Computed values

At the DFT-r2SCAN level, a Se interstitial in HfTa2N in #129 shows a change of the cell's net moment with one Se atom added of 0.00 μB.